Computed values

crystal & space group & method & ν$_H$ & longitudinal wave velocity of the polycrystalline aggregate [km s⁻¹] & S-wave velocity of the polycrystalline material [km s⁻¹] & θ$_D$ from the mean sound velocity [K] \\
\hline
Ta3Ir & Pm-3n & r²SCAN & 0.279 & 4.958 & 2.746 & 354.0 \\
RhBiS & P213 & GGA-PBEsol & 0.284 & 4.658 & 2.556 & 317.4 \\
Sr$_6$ZrO$_8$ & Fm$\bar{3}$m & GGA-PBEsol & 0.240 & 5.961 & 3.487 & 446.5 \\
V7Ge & Pm-3 & GGA-PBEsol & 0.304 & 6.800 & 3.606 & 509.8 \\